compound, case, theory, remark, result
hydrogen-passivated Si(100)-2×1 surface with a single H on every dimer atom, "Cl atom (in Cl4HMo; bonded to Mo; 2.3 Å above the adsorbate-free surface's top heavy atom; one of 3 alike) of reacted MoOCl4 (split into Cl4Mo (on H) and O (on Si)), coverage 0.85 per nm²", r²SCAN ΔSCF on r²SCAN+rVV10 geometries, not checked against measurements; other products may be lower, "Cl 2p3/2 XPS chemical shift referenced to the Cl atom bonded to Mo in the free MoOCl4 molecule -2.02 eV; Cl 2p3/2 CLS in the initial-state approximation, relative to Cl bonded to Mo in isolated MoOCl4 molecules -0.68 eV; final-state effect on the Cl 2p3/2 core-electron binding energy shift from Cl bonded to Mo in gaseous MoOCl4 -1.34 eV"
pristine TiN (100) facet, "Cl atom (bonded to Mo) of intact adsorbed MoOCl4, coverage 0.86 per nm²", PBEsol ΔSCF on r²SCAN+rVV10 geometries, "not checked against measurements; partly dissociated, with a bond stretched by over 18%; may be in another magnetic state; a charge-transfer final state, so the main line may lie higher", "Cl 2p3/2 BE shift (after adding the work function of the surface without adsorbates, reference: Cl attached to Mo in MoOCl4 vapor) -5.53 eV"
"HfO2(-111) (monoclinic, fluorinated, F coverage 18.3 nm⁻²)", "Cl atom (bonded to Al, and to Hf of the surface) of intact adsorbed AlCl3, coverage 0.76 per nm²", r²SCAN ΔSCF on r²SCAN+rVV10 geometries, "not checked against measurements; the surface is metastable, as it has a lower form; a bond of the surface opens", "Cl 2p3/2 XPS chemical shift referenced to the Cl atom bonded to Al in the free AlCl3 molecule 0.19 eV; Cl 2p3/2 CLS in the initial-state approximation, relative to Cl bonded to Al in isolated AlCl3 molecules 1.52 eV; final-state effect on the Cl 2p3/2 core-electron binding energy shift from Cl bonded to Al in gaseous AlCl3 -1.33 eV"
"hydroxylated α-Al2O3(0001), with 15.3 bridging OH per nm²", "Cl atom (in Cl3Ta; bonded to Ta) of the adsorbed product of the step O-H* + O-TaCl4* → (O)2TaCl3* + HCl (earlier: TaCl5 binds at O-H and loses Cl as HCl), coverage 0.73 per nm²", r²SCAN ΔSCF on r²SCAN+rVV10 geometries, not checked against measurements; the product may have lower forms, "Cl 2p3/2 BE shift from the 5-atom average of Cl bonded to Ta in gas-phase TaCl5 -2.72 eV; ΔBE_i(Cl 2p3/2) vs. gas-phase TaCl5 (Cl bonded to Ta), mean over 5 such atoms -1.99 eV; screening contribution to the Cl 2p3/2 CLS with respect to Cl bonded to Ta in TaCl5(g), averaged over 5 such reference atoms -0.73 eV"
"hydroxylated α-cristobalite SiO2(101) (single silanols, 4.9 OH/nm²)", "Cl atom (in C2H5Cl3Ta; bonded to Ta; accepting an H bond from O; one of 3 alike) of the adsorbed product of the step O-TaCl4* + BEt3 → O-TaEtCl3* + BEt2Cl (earlier: TaCl5 binds at O-H and loses Cl as HCl), coverage 0.61 per nm²", PBEsol ΔSCF on r²SCAN+rVV10 geometries, not checked against measurements; the product may have lower forms, Cl 2p3/2 BE shift from the 5-atom average of Cl bonded to Ta in gas-phase TaCl5 -1.04 eV
pristine (-111) facet of m-ZrO2, "Cl atom (bonded to Ta; Cl-Ta 2.32 Å) of intact adsorbed TaCl5, coverage 0.75 per nm²", r²SCAN ΔSCF on r²SCAN+rVV10 geometries, not checked against measurements, "Cl 2p3/2 BE shift from the 5-atom average of Cl bonded to Ta in gas-phase TaCl5 -2.35 eV; ΔBE_i(Cl 2p3/2) vs. gas-phase TaCl5 (Cl bonded to Ta), mean over 5 such atoms -1.27 eV; screening contribution to the Cl 2p3/2 CLS with respect to Cl bonded to Ta in TaCl5(g), averaged over 5 such reference atoms -1.08 eV"
bare Pt(111) surface, "Cl atom (bonded to Hf, and to Pt of the surface; one of 3 alike) of intact adsorbed HfCl4, coverage 0.94 per nm²", r²SCAN ΔSCF on r²SCAN+rVV10 geometries, not checked against measurements, "Cl 2p3/2 BE shift (after adding the work function of the surface without adsorbates, reference: Cl attached to Hf in HfCl4 vapor) -2.33 eV; Cl 2p3/2 BE shift, initial-state part (adsorbate-free surface WF added, reference: Cl bonded to Hf in gas-phase HfCl4) 0.51 eV; Cl 2p3/2 BE shift due to final-state effects, referenced to Cl bound to Hf in HfCl4 vapor (WF of the adsorbate-free surface added to the BE) -2.84 eV"
hydroxylated anatase TiO2(001) surface (4.7 terminal OH/nm²), "Cl atom (bonded to Hf) of intact adsorbed HfCl4, coverage 0.78 per nm²", PBEsol ΔSCF on r²SCAN+rVV10 geometries, not checked against measurements; the real surface's full reconstruction is left out, Cl 2p3/2 XPS chemical shift referenced to the Cl atom bonded to Hf in the free HfCl4 molecule -2.01 eV
bare (100)-oriented germanium surface with asymmetric dimers in a primitive (2×2) pattern, "Cl atom (bonded to Si; Cl-Si 2.04 Å; one of 4 alike) of intact adsorbed Si2Cl6, coverage 0.78 per nm²", PBEsol ΔSCF on r²SCAN+rVV10 geometries, "not checked against measurements; at best metastable, as a reacted form is lower", Cl 2p3/2 XPS chemical shift referenced to the Cl atom bonded to Si in the free Si2Cl6 molecule -2.23 eV
bare Co(0001) surface, "Cl atom (bonded to 3 Co of the surface) of the adsorbed product of the step AlCl3 → AlCl2* + Cl*, coverage 1.19 per nm²", PBEsol ΔSCF on r²SCAN+rVV10 geometries, not checked against measurements; the product may have lower forms, "Cl 2p3/2 BE shift (after adding the work function of the surface without adsorbates, reference: Cl attached to Al in AlCl3 vapor) -2.63 eV"
bare Ru(0001) surface, "Cl atom (bonded to Si, and to Ru of the surface; one of 2 alike) of intact adsorbed SiMeCl3, coverage 0.99 per nm²", PBEsol ΔSCF on r²SCAN+rVV10 geometries, "not checked against measurements; at best metastable, as a reacted form is lower", "core-level Cl 2p3/2 binding-energy shift (relative to Cl bonded to Si in gaseous SiMeCl3, after adding the adsorbate-free surface's work function) -0.83 eV"
pristine AlN (10-10) facet, "Cl atom (in Cl3Si; bonded to Si, and to Al of the surface; Cl-Si 2.24 Å, Cl-surface Al 2.34 Å) of the adsorbed product of the step Si2Cl6 → SiCl3* + SiCl3* (SiCl3 = trichlorosilyl), coverage 1.08 per nm²", PBEsol ΔSCF on r²SCAN+rVV10 geometries, not checked against measurements; the product may have lower forms, Cl 2p3/2 XPS chemical shift referenced to the Cl atom bonded to Si in the free Si2Cl6 molecule -1.66 eV
pristine hexagonal La2O3(0001), "Cl atom (in ClF; bonded to F, and to La of the surface) of reacted ClF3 (split into ClF (on La) and 2 × F (on La)), coverage 0.83 per nm²", HSE06 ΔSCF on r²SCAN+rVV10 geometries, "not checked against measurements; other products may be lower; a little less sure, as it converged slowly", ΔBE(Cl 2p3/2) vs. gas-phase ClF3 (reference Cl bonded to 3 F) -7.15 eV
pristine GaN (10-10) facet, "Cl atom (bonded to Hf, and to Ga of the surface; one of 4 alike) of intact adsorbed HfCl4, coverage 1.01 per nm²", HSE06 ΔSCF on r²SCAN+rVV10 geometries, not checked against measurements, Cl 2p3/2 XPS chemical shift referenced to the Cl atom bonded to Hf in the free HfCl4 molecule -1.99 eV
Si-terminated bare CoSi2(111) surface (outermost trilayer Si-Co-Si), "Cl atom (bonded to W) of intact adsorbed WOCl4, coverage 0.91 per nm²", r²SCAN ΔSCF on r²SCAN+rVV10 geometries, "not checked against measurements; partly dissociated, with a bond stretched by over 18%; at best metastable, as a reacted form is lower; a charge-transfer final state, so the main line may lie higher", "Cl 2p3/2 BE shift (after adding the work function of the surface without adsorbates, reference: Cl attached to W in WOCl4 vapor) -2.68 eV; Cl 2p3/2 BE shift due to final-state effects, referenced to Cl bound to W in WOCl4 vapor (WF of the adsorbate-free surface added to the BE) -2.20 eV"
bare Ir(111) surface, "Cl atom (bonded to Ta, and to Ir of the surface; one of 4 alike) of intact adsorbed TaCl5, coverage 0.98 per nm²", PBEsol ΔSCF on r²SCAN+rVV10 geometries, not checked against measurements, "ΔEB(Cl 2p3/2) + Φ(adsorbate-free surface), relative to the average over 5 Cl bonded to Ta in gaseous TaCl5 -1.97 eV"